## tetragonal BaAgSF (space group P4/nmm, No. 129)
hybrid DFT (HSE06) results
calculated smallest valence-to-conduction band separation at the same k-point: 2.52 eV
calculated energy gap including spin-orbit interaction: 2.51 eV